{"compound": "Ga2BAs3", "space_group": "Imm2", "method": "DFT (PBE)", "formation energy [eV atom⁻¹]": -0.1}
{"compound": "ordered Si2.5Ge0.5C2", "space_group": "R3m", "method": "PET-MAD-S 1.6 (machine-learned potential)", "remark": "without LO-TO splitting", "highest-frequency Γ mode without LO–TO splitting [cm⁻¹]": 884}
{"compound": "Li2Br3", "space_group": "R-3c", "system": "at 4 GPa", "method": "PET-OMat-S (machine-learned potential)", "volume [Å³/atom]": 21}
{"compound": "rutile SnO2", "system": "shear strain of +2.4% between the [001] and [100] directions", "method": "rigid-ion Morse (force field)", "minimum optical phonon frequency ω_min at the Γ point (imaginary modes negative) [cm⁻¹]": 171.0}